With PBEsol, we obtain for the (110) surface of CeCu2In in Fm-3m (7.0 Å film) a spin polarization near the Fermi level of 58.91 % and a largest on-site spin moment of 0.798 Bohr magnetons.

Calculations on Mo2Ti2CN (010) in Imm2, #44 (8.4 Å film) with PBEsol yield a vacuum work function of 3.91 eV.

Calculations on a neutral Ta vacancy in TaIrCo4 in F-43m (24-atom cell, from the pure elements) with LDA (remark: doubtful: it includes the strain energy of another functional's geometry) yield a ΔE_f of 5.37 eV.

Calculations on Re substituting for Al in AgAlO2 in P63/mmc (1 in 8) with PBEsol yield a ΔE_sub of 6.77 eV.

With HSE06, we obtain for ordered Mg0.5Cd0.5Te (110) in Pmc2_1, #26 (7.9 Å film) a theoretical band gap of 2.72 eV.

Calculations on Pb substituting for Sb in Ti4C2SbP in P-6m2 (1 in 4) with MACE-MPA-0 (machine-learned potential) yield a ΔE_sub of 0.53 eV.

With MACE-MPA-0 (machine-learned potential), we obtain for ZnAl3Mn4 in I4/mmm, #139 a transverse acoustic velocity v_T in polycrystalline form of 3.662 km s⁻¹ and a Debye temperature (elastic) of 510.9 K.

With r²SCAN, we obtain for In3YTe4 in R-3m, #166 a DOS within ~0.4 eV of E_F of 0.274 states/eV per atom.